DFT results

When LaPt2Ge (100) (space group Pnma) (11.4-Å-thick slab) is calculated with GGA-PBEsol, the density of states within about 0.2 eV of the Fermi level is 0.570 states/eV per atom.

We ran r²SCAN+SOC on La2WMoC3 (space group Cm) and found that its density of states within about 0.4 eV of the Fermi level is 0.453 states/eV per atom.